DFT results

1. polar Pca2₁ phase of HfO2 with 6.25 cat.% Si, unstressed, one Hf30Si2O64 special quasi-random structure, single-domain, long axis labelled 1, positive 3 along the polarization relative to the fluorite parent phase: DFT-HSE06 (remark: not checked against measurements) piezoelectric tensor component e33 -2.40 C m⁻², piezoelectric tensor component e31 -3.45 C m⁻², piezoelectric tensor component e32 -1.67 C m⁻², piezoelectric tensor component e15 -0.83 C m⁻², piezoelectric tensor component e24 0.46 C m⁻²
2. TiN (100), bare, (2,4-dimethylpentadienyl)(ethylcyclopentadienyl)ruthenium adsorbed on a full inhibitor layer of ethanol (bound by EtOH → C2H5O* + ½ H2; 6.7 per nm²), 1.78 nm² supercell: r2SCAN+rVV10 shortest H(molecule)–H(inhibitor) distance 2.22 Å, h(Ru) of the precursor above the uppermost heavy atom of the unperturbed layer 4.1 Å, Q_Bader(adsorbate) 0.00 e
3. gas-phase oxygen transfer CoCp(CO) + N2O → CoOCp(CO) + N2: ωB97X-D3(BJ) transition-state entropy at 298 K and 1 bar (relative to the separated reactants, triplet path, step 1 of 2) -154.5 J/(mol K), zero-point contribution to the transition-state enthalpy (relative to the separated reactants, triplet path, step 1 of 2) -1.2 kJ/mol
4. unsupported (100) nanosheet comprising 6 cationic layers of orthorhombic Pca21-HfO2, polar c direction, ε∥ = +3% (biaxial), both faces bare: HSE06 on r2SCAN+rVV10 geometries (remark: not checked against measurements; it may have no barrier to the lower form; only metastable; the k-mesh can miss a band edge) mean ionization potential (IP) of the top and bottom surfaces 8.13 eV, electron affinity averaged over both surfaces 2.55 eV, theoretical bandgap energy (counting any surface states) 5.58 eV